Calculated properties

compound	symmetry	system	theory	calculated band-gap energy [eV]
T′-phase La2CuO4	-	-2.25% isotropic strain within the (100) plane	HISS	0.00
AlCl3	R-3, rhombohedral	at a pressure of 6 GPa	DFT (LDA)	5.01
CuAuIn4	P4/mmm, tetragonal	-	WC	0.00
LiNbO3-type ZnPbO3	R3c	-	DFT-HSE06	1.33
Mn3FeRu2Ni3Ga3	Imm2, orthorhombic	-	DFT-HSE06	0.00
La2MgZnN	P4/mmm, tetragonal	at a pressure of 4.5 GPa	HISS	0.00
Mg2Zn2S2SeTe	Pm, monoclinic	-	HISS	3.00
CsAg2Cl3	Immm, orthorhombic	-	GAM	2.12
In3Li	Pm-3m, cubic	-	DFT-HSE06	0.00
Cu2C4N2H4IBr	P1	-	rVV10	0.79
Ba2ZrTiS6	Fm-3m, cubic	-	DFT-HSE06	0.74
Sr2SeTe	R-3m, rhombohedral	-	GLLB-SC	3.64
Li3Ru	P63/mmc	on the lattice of Mg3Ru	DFT-HSE06	0.00
Cu3ScAl2O6	C2/m, monoclinic	-	r²SCAN-L	2.23
NbWSe2Te2	P3m1	-	rev-vdW-DF2	0.00
MgZnSSe	P6_3mc, hexagonal	at a pressure of 2 GPa	DFT-HSE06	3.25
LiHfIrGe	F-43m, cubic	-	MS2	1.24
half-Heusler LuNiSb	F-43m, cubic	-	TPSSh	0.42
PbCdSn2Te4	C2/m, monoclinic	-	mTASK	0.35
Sc2TiN3	Immm, orthorhombic	using the Sc2ZrN3 cell parameters	HSE12s	0.00
PdAuZn	I4mm	-	DFT-PBEsol	0.00
Ba2TiOS3	Immm, orthorhombic	using the Ba2HfOS3 cell parameters	r²SCAN+D3(BJ)	1.11
ScNbAl4	F-43m, cubic	-	PBEsol+DMFT	0.00
Sn2SiC	P3m1, trigonal	uniaxial strain ε = +1% along [0001]	DFT-HSE06	0.00